Simulation summary

r2SCAN+rVV10 run on bare TiN(100), MoOCl4 adsorbed on a full inhibitor layer of 3-hexyne (bound by hexyne → C6H9* + ½ H2; 2.8 per nm²), less one molecule per cell,, 1.78 nm² cell (remark: not checked against measurements; its electronic state is in doubt) finished: adsorption energy for molecular (undissociated) adsorption, negative if favourable = -5.43 eV
r2SCAN+rVV10 run on hydroxylated m-HfO2(-111) (2.3 terminal OH/nm², 2.3 bridging OH/nm²), bis(cyclopentadienyl)ruthenium adsorbed, 1.31 nm² cell (remark: not checked against measurements; the reference surface relaxed to a lower form) finished: adsorption energy for molecular (undissociated) adsorption, negative if favourable = -0.85 eV
optB88-vdW//r2SCAN+rVV10 run on OH-terminated α-cristobalite SiO2(101) (single silanols, 4.9 OH/nm²), methoxo(methyl)bis(methylcyclopentadienyl)hafnium adsorbed, 1.63 nm² cell (remark: not checked against measurements) finished: adsorption energy for molecular (undissociated) adsorption, negative if favourable = -1.31 eV